First-principles data

* Pd₄TeSeS₆ (#1): PET-MAD-S 1.6 (machine-learned potential) bulk modulus 35 GPa
* FeNiCu (P3m1), (11-20) surface, 6.2 Å film: PBEsol net magnetic moment 1.1 μB/atom